Simulation summary

Compound & Space group & System & Method & Remark & Near-Fermi-level density of states (DOS, window half-width ≈ 0.2 eV) [states/eV per atom] \\
\hline
Ge₂SbGaTe₅ & P3m1, trigonal & +0.8% equibiaxial strain in (0001) & DFT-LDA & - & 0.266 \\
lanthanum aluminum germanide (LaAlGe) & I4₁md, tetragonal & - & TPSS & doubtful & 0.198 \\